Computed values

Crystal  System  Method  Remark  Molecular adsorption energy (negative if bound) [eV]
pristine Cu(111)  RuO4 adsorbed on a full inhibitor layer of methanesulfonic acid (bound by MeSO3H → CH3SO3* + ½ H2; 5.4 per nm²), less one molecule per cell,, A = 1.48 nm² per cell  rev-vdW-DF2//r2SCAN+rVV10  not checked against measurements; the inhibitors move aside, over an unknown barrier; the reference layer relaxed to a lower form  -1.23